Calculated properties

scandium dioxide (ScO2) (P-1) by MACE-MPA-0 (machine-learned potential) -> volume 11.4 Å³/atom
Zr2S (P-3m1) by mBEEF -> density of states within about 0.2 eV of the Fermi level 0.353 states/eV per atom, mean Fermi velocity 3.998 10⁵ m/s
ordered Mg0.8Zn0.2Se (I4/m) by SevenNet-l3i5 (machine-learned potential) -> lowest optical phonon at the zone centre (negative if imaginary) -54.30 cm⁻¹
HfTe2S (P21/m) by rVV10 -> energy of formation -0.78 eV/atom
Hg2CdMgTe4 (P-42m) by PBEsol -> transverse speed of sound in a polycrystal 1.444 km/s, elastic Debye temperature 149.0 K
gallium(III) telluride (Ga2Te3) (I41md), (001) biaxial strain, ε = +1.5% by r²SCAN -> lowest optical phonon at the zone centre (negative if imaginary) 32.27 cm⁻¹, mean electronic relative permittivity 6.897, long-wavelength refractive index (mean over directions) 2.626
ZrSSe (Pmn21) by r²SCAN+rVV10 -> volume 24.7 Å³/atom
InGa3AlSb5 (R3m), +2% biaxial strain in the (0001) plane, other dimensions held by GAM (remark: without LO-TO splitting) -> top optical phonon 284 cm-1
cubic FeBaO3 by HSE06 -> lowest optical phonon at the zone centre (negative if imaginary) 137.1 cm⁻¹
Zn2Cd3SSe4 (R3m) by LDA+U -> calculated band gap 0.65 eV
Al3Cu2Pt (Cmmm) by r²SCAN -> volume 13.5 Å³/atom
Hf3CaSrO8 (Cm) by r²SCAN -> energy of formation -3.62 eV/atom